Simulation summary

Compound & System & Theory & Remark & Result \\
\hline
CH₂* dissociation to CH* + H* at the (111) surface of copper & - & RPBE//rev-vdW-DF2 & not checked against measurements & reaction energy (each species adsorbed separately) 0.44 eV \\
amorphous SiO2 with 4.1 OH per nm² & reaction O-H* + AlMe2(OiPr) → O-AlMe(OiPr)* + CH4 (AlMe2(OiPr) = isopropoxodimethylaluminium), 1.45 nm² cell & HSE06-D3(BJ)//r²SCAN+rVV10 & not checked against measurements; one patch of a glass that a learned potential made; the gaseous product is hardly bound there; the slab has a lower form & reaction energy (from the separated reactants to the adsorbed products) -2.33 eV \\
elementary step SiH₃* → SiH₂* + H* over the silicon-terminated (021) facet of C49-phase TiSi₂ (axis convention a < c < b) & - & optB88-vdW//rev-vdW-DF2 & not checked against measurements & reaction energy (each species adsorbed separately) 0.05 eV \\
CH₃(a) → CH₂(a) + H(a) on NiSi(111)-Ni/Si & - & rev-vdW-DF2 & not checked against measurements & reaction energy (each species adsorbed separately) 0.17 eV \\